{"compound": "tetragonal Fe-Rh-In compound FeRh2In3", "space_group": "P4/mmm, #123", "method": "SCAN", "remark": "not the ground state; doubtful: it includes the strain energy of another functional's geometry", "ΔEf [eV per atom]": -0.3}
{"compound": "cubic Ti4B3C", "space_group": "Pm-3m, #221", "method": "MS2", "remark": "doubtful: it includes the strain energy of another functional's geometry", "ΔEf [eV per atom]": -0.4}
{"compound": "rhombohedral HgMg3S2Te2", "space_group": "R3m, #160", "method": "MACE-MPA-0 (machine-learned potential)", "ΔEf [eV per atom]": -0.9}
{"compound": "tetragonal Y-Li-In compound Y2Li2In", "space_group": "P4/mbm, #127", "method": "LDA", "remark": "doubtful: it includes the strain energy of another functional's geometry", "ΔEf [eV per atom]": -0.2}
{"compound": "C20H8O2", "space_group": "P21/c", "method": "r²SCAN+D3(BJ)", "ΔEf [eV per atom]": 0.0}
{"compound": "monoclinic Co-Fe-Cu compound Co10FeCu", "space_group": "Cm, #8", "method": "PBEsol", "ΔEf [eV per atom]": 0.0}
{"compound": "monoclinic Ca5MnSe6 (calcium manganese selenide)", "space_group": "C2/m, #12", "method": "MACE-MPA-0 (machine-learned potential)", "ΔEf [eV per atom]": -1.7}
{"compound": "tetragonal Al3B2Sb5", "space_group": "I-4m2, #119", "method": "PBEsol", "ΔEf [eV per atom]": 0.2}
{"compound": "orthorhombic Zr2I5F", "space_group": "Amm2, #38", "method": "LDA", "ΔEf [eV per atom]": -1.8}
{"compound": "tetragonal Ag-In-Al compound AgInAl5", "space_group": "P4/mmm, #123", "method": "r²SCAN+SOC", "remark": "doubtful: it includes the strain energy of another functional's geometry", "ΔEf [eV per atom]": 0.1}
{"compound": "ScLaRu2O6", "space_group": "C2/m", "method": "MACE-MPA-0 (machine-learned potential)", "ΔEf [eV per atom]": -1.9}
{"compound": "monoclinic TiV3Co4Ge4 (titanium vanadium cobalt germanide)", "space_group": "Pm, #6", "method": "AM05", "remark": "doubtful: it includes the strain energy of another functional's geometry", "ΔEf [eV per atom]": -0.5}